Computed values

gas-phase dissociative ionization e⁻ + MoCl4(OtBu) → MoCl4 + OtBu⁺ (rearranged) + 2 e⁻; ωB97M-V//ωB97X-D3(BJ) (remark: not checked against measurements); thermochemical reaction threshold ΔE(0 K) 8.24 eV
amorphous In-Ga-Zn oxide (In:Ga:Zn = 1:3:2), O atom (bonded to 1 In, 1 Ga and 1 Zn; 3.76 Å from the defect) at an O vacancy holding one H (charge +1; as H on metal; the missing O was bonded to 2 In, 1 Ga and 1 Zn; nearest metals In at 2.1 Å, In at 2.2 Å, Ga at 2.2 Å, Zn at 2.6 Å and Zn at 3.6 Å); HSE06 on r2SCAN geometries (remark: such values missed their lab check; a learned potential made the glass); C_Q (e²qQ/h) of ¹⁷O 5.54 MHz
acetylacetone (enol) adsorbed on amorphous HfO2 with 6.7 F per nm², coverage 0.84 per nm², intact; rev-vdW-DF2//r2SCAN+rVV10 (remark: not checked against measurements; one small patch, and a learned potential made the glass; the surface is metastable, as it has a lower form); adsorption energy (negative if bound) -1.43 eV
amorphous indium gallium zinc oxide with an atomic ratio of In:Ga:Zn = 1:1:2, O atom (of a hydroxyl; neighbours Zn at 2.05 Å (which has 5 O), In at 2.24 Å (6 O), Zn at 2.24 Å (4 O); H at 0.972 Å; 0.97 Å from the defect) at interstitial H (charge -1; as a hydroxyl; nearest metals Zn at 2.5 Å, In at 2.6 Å, Zn at 2.6 Å, Zn at 2.9 Å and Zn at 3.0 Å); LAK ΔSCF on r2SCAN geometries (remark: a learned potential made the glass; it may ionize in a larger cell; metals trap two of the electrons, and in HSE06 such forms are almost never as stable as charge +1; includes a lasting rearrangement of the glass; without the cell's charged background, about 0.2 eV higher per unit of positive charge); O 1s BE shift vs. mean O BE of the defect-free film 1.08 eV
N-covered Ni(100) at a coverage of 8.3 N atoms/nm², starting from the clean surface, removal of one surface atom as Ni(g), 0.96 nm² cell; RPBE//r2SCAN+rVV10 (remark: not checked against measurements; an upper bound; its electronic state is in doubt); energy required for removal at the least strongly held site found, any ligands being taken from the surface 4.81 eV
amorphous Hf₀.₅Zr₀.₅O₂ film on amorphous SiO₂, O atom (bonded to 2 Zr at 2.05 to 2.37 Å and 2 Hf at 2.17 to 2.30 Å; 5.6 Å into the amorphous Hf0.5Zr0.5O2 from the interface) in a stack; HSE06 ΔSCF (remark: atoms' shifts narrowly missed their lab check; one small model of the interface); O 1s binding energy shift relative to the average inside the amorphous Hf₀.₅Zr₀.₅O₂ -0.04 eV
4H-SiC (P63mc), vacancy of C next to a vacancy of C, 4H polytype, charge +1, spin 1/2, on the hexagonal site of C and the quasi-cubic site of C, about Cs symmetry, nucleus: Si with 4 C at 1.88 to 1.92 Å, 3.09 Å from the atom with the most spin, mean of 2 alike; DD-PBE0 on HSE06 geometries (remark: the isotropic part lacks core polarization); isotropic hyperfine constant a(²⁹Si) -7.93 MHz; A_dip(²⁹Si) (A∥ = A_iso + 2A_dip) -0.99 MHz
AgTi₂ (I4/mmm); r2SCAN + Boltzmann transport with electron-phonon scattering (remark: this method missed its lab check); phonon-limited electrical resistivity along a at 295 K 25.7 μΩ-cm; electron-phonon resistivity at 295 K along [001] 17.8 μΩ-cm; 295 K lattice-scattering resistivity ρ_ph (harmonic mean over the three principal axes) 22.4 μΩ-cm; carrier mean free path of the electrons at 295 K, as the ρλ product over the electron-phonon resistivity 6.61 nm
wurtzite-structure AlN containing 6.25 at.% zinc and 2.08 at.% molybdenum relative to total cations, stress-free, one quasi-random Al44Zn3MoN48 cell, single domain; DFT-HSE06 (remark: the same calculation in r2SCAN+rVV10 missed its lab check); d33 5.8 pm/V; d31 -2.3 pm/V; d15 -2.6 pm/V; effective piezoelectric coefficient d33,f of a clamped film along c 4.36 pm/V
the gas-phase dissociative electron attachment e⁻ + CoFCl2 → CoCl2⁻ + F; B2GP-PLYP-D3(BJ)//ωB97X-D3(BJ) (remark: not checked against measurements; spin-contaminated); thermochemical reaction threshold ΔE(0 K) -0.07 eV
180° polarization domain wall on (101̄0) in wurtzite-structure Zn₀.₈₃₃Be₀.₁₆₇O, the zigzag inversion boundary IDB*, one random arrangement of 216 sites; r2SCAN on r2SCAN+rVV10 geometries (remark: not checked against measurements); domain wall energy 169 mJ/m²; average Peierls-type barrier for one-step motion of a flat domain wall 277 mJ/m²
Ga diffusion along the Σ5 (210)[001] symmetric tilt grain boundary in fcc Al; DFT-PBEsol (remark: the same calculation in r2SCAN missed its lab check); ΔE_seg (reference: most stable solute site in bulk Al, negative = segregation favored) -0.21 eV
TaP (I41md); PBEsol on rescaled r2SCAN geometries; bulk N(E_F) 0.0339 states/(eV atom)
cubic diamond (C), interstitial C, charge -1, spin 1/2, about C2v symmetry, nucleus: C with 3 C at 1.30 to 1.40 Å, part of the defect, 1.3 Å from the atom with the most spin; DFT-HSE06; smallest-magnitude principal value of the ¹³C hyperfine tensor -27.7 MHz; principal ¹³C hyperfine coupling constant of intermediate magnitude -28.8 MHz; ¹³C hyperfine tensor eigenvalue with the largest absolute value -35.6 MHz; core spin-polarisation contribution to the ¹³C Fermi contact term 1.35 MHz
CuAl (C2/m), off-center Cl on Cu's site, the 4i Cu site whose nearest neighbor is Al at 2.38 Å, cell with β = 125°; PBEsol + defect scattering theory (remark: not checked against measurements; a host atom left its site as it relaxed); Tr(Δρ_0)/(3c) (c → 0) 22.2 μΩ cm per at.%
aqueous-phase peracetic acid oxidation of the Ge-Sn bond in a Ge(OH)₃-SnH₃ cluster representing GeSn, 3 further explicit waters, etchant at 1 mol/L, multistep oxidation; LC-ωPBE-D3(BJ)/SMD//B3LYP-D4 (remark: this method missed its lab check; B3LYP-D4 and ωB97M-V disagree, so the saddle may be misplaced); ΔG‡ at 25 °C (maximum rise in G from the reactants or any prior minimum) 133.2 kJ mol⁻¹; per-bond log10 TST rate (rate in s⁻¹) for 1 M etchant at T = 25 °C -10.5
H⁻ formation from gaseous C₃H₆ by electron-induced ion-pair dissociation, leaving CH₃CCH₂⁺, parent molecule: propene; CCSD(T)//ωB97X-D3(BJ) (remark: not checked against measurements); thermochemical reaction threshold ΔE(0 K) 11.41 eV
a-InGaZnO₄ (low density, 5.53 g/cc), In atom (bonded to 5 O; 3.74 Å from the defect) at an O vacancy holding one H (charge +1; as H on metal; the missing O was bonded to 3 Ga and 1 Zn; nearest metals Ga at 2.1 Å, Zn at 2.2 Å, Ga at 2.4 Å, Ga at 2.5 Å and Ga at 3.1 Å); DFT-r2SCAN (remark: such values missed their lab check, which had only other elements; a learned potential made the glass; the structure isn't a minimum in HSE06); ¹¹⁵In quadrupolar coupling constant C_Q 242 MHz; asymmetry parameter of the nuclear quadrupole interaction 0.87
the aqueous cleavage of the Si-Cl bond of SiH(SiH3)2-Cl (a cluster model of silicon after a halogen's etch) by water, 3 further explicit waters, in pure water, an alternative to the lowest path found, direct path with no adduct; PBE0-D3(BJ)/SMD//B3LYP-D4 (remark: this method missed its lab check); ΔG‡ at 25 °C (maximum rise in G from the reactants or any prior minimum) 36.2 kJ mol⁻¹
gas-phase reaction SbH2Me → SbH + CH4; transition-state theory on PBE0-D3(BJ) (remark: not checked against measurements; the products need a change of spin); log10 of the HPL rate constant k∞ in s⁻¹ at 200 °C -6.5; log10 of the HPL rate constant k∞ in s⁻¹ at 300 °C -3.0; log10 of the HPL rate constant k∞ in s⁻¹ at 400 °C -0.5
W (Im3̄m), in shear on (110) along [1-11], other stresses relaxed; DFT-PBEsol; true shear stress at a shear strain of 1.4% 2.28 GPa; true shear stress at a shear strain of 3.5% 5.64 GPa; true shear stress at a shear strain of 7% 10.7 GPa; true shear stress at a shear strain of 10.5% 14.8 GPa; true shear stress at a shear strain of 14% 17.6 GPa; true shear stress at a shear strain of 17.5% 18.6 GPa
gaseous HfEtCl⁺, doublet, rearranged, cation of: chloro(ethyl)hafnium; ωB97X-D3(BJ); Hirshfeld charge of the hafnium atom 0.93 e; Hirshfeld charge of the chlorine atom -0.07 e; Hirshfeld spin population on the Hf atom 0.92; Hirshfeld spin population on the Cl atom 0.01
bare molybdenum(110), full inhibitor layer of isopropanol (bound by iPrOH → C3H7O* + ½ H2), 1.54 nm² cell, 3.9 molecules per nm²; r2SCAN+rVV10 (remark: the full layer's count is a toss-up); workfunction 2.60 eV
2H-WSe₂, W-site Fe, with the pure elements as reservoirs; rev-vdW-DF2 with HSE06 band edges (remark: not checked against measurements); midgap formation energy 2.19 eV; ground-state defect charge for E_F − E_V = E_g/2 0.00 e